First-principles data

ωB97M-V//PBE0-D3(BJ) run on gas-phase reaction Zr(MeCp)(OEt)3 → Zr(MeCp)(OEt)2 + OEt (remark: not checked against measurements) finished: BDE at 298 K = 442.4 kJ/mol, ΔrG (298 K, 1 bar) = 383 kJ/mol, ΔrG (500 K, 1 bar) = 340 kJ/mol, ΔrG (700 K, 1 bar) = 298 kJ/mol
r²SCAN+rVV10 run on 2-atom titanium cluster supported on hydroxylated α-Al2O3(0001) bearing 15.3 bridging OH per square nanometre, lowest energy found, reactions with the surface allowed (remark: it reacts with the surface, and a lower structure may well be missing) finished: shortest Ti-Ti bond length in the cluster = 2.57 Å, nearest-neighbor distance to a surface H atom = 1.94 Å, net Bader charge of the cluster = 1.60 e, net Hirshfeld spin moment of the cluster = 5.2 μ_B, adhesion energy from a single-point free-cluster reference at the supported geometry (positive if bound) = 5.40 eV
r²SCAN run on beta-trisilicon tetranitride (space group P6_3/m), C in an interstitial position, N↑ − N↓ equivalent to 0 μB at q = +4 and 1 μB at q = +3 (remark: a lower electronic state was found; an unsure charge correction; one charge would lose its carrier to a band; such values missed their lab check) finished: photoluminescence linewidth at 0 K for recombination of a conduction-band electron with the defect in charge state +4 = 0.62 eV
HSE06 on r²SCAN geometries run on a-InGaZnO4 obtained at a quenching rate of 3 K ps⁻¹, O atom (bonded to 1 In, 1 Ga and 1 Zn at 1.80 to 2.16 Å), melt-quench model no. 2, without defects (remark: such values missed their lab check; a learned potential made the glass) finished: ¹⁷O C_Q = 5.15 MHz